DFT results

Compound	Symmetry	System	Theory	Remark	Result
aqueous conversion of [In(C4H5NO4)(H2O)4]⁺ (capped trigonal prismatic, singlet, ligand bound by 1 amine N and 2 carboxyl O) to [In(C4H5NO4)(H2O)3]⁺ (octahedral, singlet, ligand bound by 1 amine N and 2 carboxyl O)	-	balanced by liquid water; ligand, in any protonation state: iminodiacetate	LC-ωPBE-D3(BJ)/SMD//B3LYP-D4 with no outer waters	not checked against measurements	ΔG⦵ at 25 °C -11.1 kJ mol⁻¹
neutral Mn atom interacting with a neutral Nb atom in vacuum	-	lowest-energy electronic state found	scalar-relativistic r2SCAN	-	energy of the next electron configuration found above the lowest at 1.2 Å separation 0.76 eV; energy of the next electron configuration found above the lowest at 1.3 Å separation 0.74 eV; energy of the next electron configuration found above the lowest at 1.4 Å separation 0.79 eV; energy of the next electron configuration found above the lowest at 1.5 Å separation 0.90 eV
borophosphosilicate glass (BPSG) with 3 B and 2 P atoms per 14 Si atoms (Si28B6P4O75 cell)	-	reaction P-O + NH3 → P-NH2 + H-O of one molecule with one P-O bond, at a 1.58 Å scissile bond chosen as representative, where the attacked phosphorus has 4 O ligands and the leaving oxygen binds 1 B and 1 P at 140° to the bond	rev-vdW-DF2 on r2SCAN+rVV10 geometries	not checked against measurements; the glass is a bond-switching model; other bonds change too	ΔE(free molecule + empty glass → pre-reaction complex) -0.67 eV
the gas-phase reaction Hf(SiCl3)Cl3 → HfCl3 + SiCl3	-	-	a collision-limit estimate on r2SCAN-D4//PBE0-D3(BJ)	not checked against measurements	log10 of an upper bound on the high-pressure rate constant in s⁻¹ at 200 °C -7.8; log10 of an upper bound on the high-pressure rate constant in s⁻¹ at 300 °C -3.0; log10 of an upper bound on the high-pressure rate constant in s⁻¹ at 400 °C 0.4
planar-constrained hexagonal h-Zn0.67Mg0.33O doped with Y on 4.17% of cation sites and charge-balanced by 2.08% cation vacancies	-	zero stress, one Zn29Mg16Y2O48 special quasirandom structure (SQS)	r2SCAN+rVV10	-	Bader charge of Zn (average) 1.30 e; Bader charge of Mg (average) 1.74 e; Bader charge of Y (average) 2.16 e; Bader charge of O (average) -1.46 e
*CH3CHCHC → *CH2CHCHC + *H over Rh(111)	-	-	optB88-vdW//rev-vdW-DF2	the same calculation in rev-vdW-DF2 missed its lab check	barrier height from the adsorbed reactant to the transition state 0.47 eV
neutral N atom interacting with a neutral Te atom in vacuum	-	CM-frame energies, classical scattering off the repulsive wall of the lowest electronic state found	scalar-relativistic Hartree-Fock	not checked against measurements	diffusion cross section at 100 eV 3.17 Å²; diffusion cross section at 300 eV 1.80 Å²; diffusion cross section at 1000 eV 0.862 Å²; diffusion cross section at 3000 eV 0.381 Å²
Ir(111) (clean surface)	-	reaction Ru(tmm)(CO)3 → C7H5O3Ru* + H* (by C-H scission; Ru(tmm)(CO)3 = tricarbonyl(trimethylenemethane)ruthenium), simulation cell cross-section 1.02 nm²	optB88-vdW//r2SCAN+rVV10	r2SCAN+rVV10 missed its lab check on barriers; the adsorbed molecule has a nearly broken bond	activation energy from the adsorbed state 0.86 eV
bixbyite diindium trioxide	Ia-3, no. 206	Zr_In defect, In(C2) site, q = +1, without phonon-carrier scattering, n_def = 1e20 cm⁻³	PBEsol (partly with r2SCAN force constants) + T-matrix and Boltzmann transport	the same calculation in r2SCAN missed its lab check on dopants that give free carriers; the defect's scattering is probably a little low	mean phonon-defect scattering rate at 0.5 THz (force-constant perturbation only) 0.0036 ns⁻¹; mean phonon-defect scattering rate at 1 THz (force-constant perturbation only) 0.064 ns⁻¹; mean phonon-defect scattering rate at 1.5 THz (force-constant perturbation only) 0.36 ns⁻¹; mean phonon-defect scattering rate at 2 THz (force-constant perturbation only) 1.4 ns⁻¹; mean phonon-defect scattering rate at 3 THz (force-constant perturbation only) 11 ns⁻¹; mean phonon-defect scattering rate at 4 THz (force-constant perturbation only) 15 ns⁻¹
reaction Rh(acac)(CO)* → Rh(acac)* + CO* on Si-terminated MnP-type RhSi(011) (axes b < a < c)	-	acac: acetylacetonate	harmonic transition-state theory on RPBE//rev-vdW-DF2	-	log10(k1/s⁻¹), forward step, T = 200 °C 3.3; log10(k1/s⁻¹), forward step, T = 300 °C 4.9; log10(k1/s⁻¹), forward step, T = 400 °C 6.0; base-10 logarithm of the per-site reverse rate constant in s⁻¹ at 300 °C and unit coverages 9.5
triclinic hafnium zirconate	P-1, no. 2	Ge_Hf defect, ordered alloy, at the chemical-potential limit that minimizes the defect formation energy, μ_Ge = -3.38 eV and μ_Hf = -9.21 eV referenced to the elements	r2SCAN with HSE06 band edges + a polaron self-interaction correction	not checked against measurements	formation energy at the VBM for charge state +1 0.54 eV
gallium mononitride	-	Li_Ga defect, in the q = -2 charge state	r2SCAN	-	distance between Li and its 3 nearest N neighbours 2.03 Å; Li–N bond-stretching stiffness for each of the 3 N atoms closest to Li 2.1 eV/Å²; d(Li–N) for the 4th nearest N atom 2.04 Å; spring constant along the line from lithium to the 4th closest nitrogen atom 1.7 eV/Å²
fluorinated (10-10)-oriented wurtzite ZnO, fluorine areal density 11.9×10¹⁴ cm⁻²	-	reaction Zn(OiPr)* + F* → Zn vacancy + ZnF(OiPr)(g) at a top Zn atom (originally bonded to 4 F and 1 O), 1.34 nm^2 surface supercell	rev-vdW-DF2//r2SCAN+rVV10	not checked against measurements; the surface is metastable, as it has a lower form	energy cost of releasing the etch product from the surface into the gas phase 2.76 eV
cubic columbium	Im-3m, no. 229	freestanding (100) thin film (t = 0.5 nm), 3 monolayers, 300 K, transport along [001]	PBEsol + non-self-consistent spin-orbit coupling on rescaled r2SCAN geometries	not checked against measurements	ballistic conductance per unit width 6.89 G₀/nm; ballistic conductance normalised to cross-sectional area 1.08 ×10¹⁵ S/m²; ballistic conductance per unit area relative to bulk 0.549; conductivity ratio σ/σ_bulk assuming equal, constant relaxation times 0.509
gaseous MoCp(allyl)(CO)2	-	name: (allyl)dicarbonyl(cyclopentadienyl)molybdenum	binary-encounter-Bethe (BEB) theory on Hartree-Fock orbitals with an ωB97M-V threshold	not checked against measurements; Hartree-Fock's electronic state may differ from DFT's	maximum total EI cross section 28.1 Å²; electron kinetic energy at the ionisation cross-section peak (E_peak) 78 eV
Hf(NMe2)4 adsorbed on bare TiN(111), ending in Ti	-	coverage 0.68 per nm², reacted: split into HfC8H23N4 (on Ti) and H (on Ti), 2 C-H bonds opened and 1 Hf-H bond formed	rev-vdW-DF2	the same calculation in r2SCAN+rVV10 missed its lab check; other products may be lower	adsorption energy with surface reaction, referenced to the gas-phase molecule (exothermic negative) -6.69 eV
CuAu-type InGaAs2	-	Vac_As-H_i, ordered alloy, lowest-energy configuration for each charge state	DD-r2SCAN	not checked against measurements	lowest diagonal component of the elastic dipole tensor in its principal axes, for charge state +2 and a Fermi level at the valence band edge (positive if it swells the crystal) -2.0 eV; intermediate principal double-force moment of the defect (elastic dipole, positive = expansive), charge +2, Fermi level at the top of the valence band 1.0 eV; highest elastic dipole principal value for the defect with charge +2, Fermi level at the top of the valence band (expansion positive) 10.9 eV
bare amorphous InGaZnO4	-	surface O atom (bonded to H, Ga and In; level with the adsorbate-free surface's top heavy atom) beside reacted HCOOH (split into CHO2 (on In and Zn) and H (on O)), coverage 0.86 per nm²	HSE06 ΔSCF on r2SCAN+rVV10 geometries	its lab check passed, but had no case like this; one small patch, and a learned potential made the glass; other products may be lower	O 1s binding energy (referenced to the vacuum level of the adsorbate-free surface, calibrated to one measured line) 538.74 eV; ΔEB(O 1s) relative to the substrate line 2.69 eV
dissociative electron ionisation of an isolated SiCl2(CO) molecule into SiCl2⁺, neutral CO and 2 outgoing electrons	-	-	ωB97M-V//ωB97X-D3(BJ)	not checked against measurements	minimum energy thermochemically required for the reaction at 0 K 9.68 eV
HfF4 (bulk)	C2/c	etch reaction HfF4(s) + 3 H2(g) → HfH3F(g) + 3 HF(g)	rev-vdW-DF2//r2SCAN+rVV10	only r2SCAN+rVV10 has a lab check's verdict	ΔE_rxn per atom removed (overall reaction) 8.80 eV
cubic tantalum(III) nitride	Fm-3m, no. 225	hydrogen atoms randomly occupying nitrogen lattice sites, 24% of N sites, equivalent to 12.0 per 100 total lattice sites	LDA on PBEsol geometries	the perfect host distorts too	electronic density of states at the Fermi energy, N(EF) 0.29 states/(eV atom)
HfSiO4/Si(001) stack	-	Hf atom (bonded to 5 O at 1.94 to 2.22 Å; 6.9 Å into the amorphous HfSiO4 from the interface) in a stack	HSE06	one small model of the interface	q_IAO(Hf) in the ground state 1.67 e
4H-carborundum	P63mc, no. 186	As_Si-O_C, 4H polytype, charge +2, spin 1/2, on the hexagonal site of C and the quasi-cubic site of Si, about Cs symmetry, nucleus: C with 3 Si at 1.89 to 1.90 Å and 1 As at 1.90 Å, 1.9 Å from the atom with the most spin	r2SCAN on HSE06 geometries	in a test radical the isotropic part was over 25% off the all-electron value	carbon-13 contact hyperfine coupling 16.5 MHz; ¹³C anisotropic hyperfine parameter b (A∥ = a + 2b) 9.17 MHz
hcp Ru(0001) / melt-quenched W2C (thickness ≈ 10 Å) / hcp Ru(0001) trilayer	-	small samples, N = 3, lowest-energy one taken, film stack named from the bottom layer upward, close-packed directions parallel	r2SCAN	this method missed its lab check; a learned potential made the glass; the film has reacted with the leads	rigid-separation work at the weakest cleavage plane 5.38 J m⁻²; relaxed separation work at the cut weakest under rigid separation 4.78 J m⁻²; rigid W_sep between the lower Ru and the W2C 5.38 J m⁻²; rigid-cut work of separation, W2C/upper Ru 5.69 J m⁻²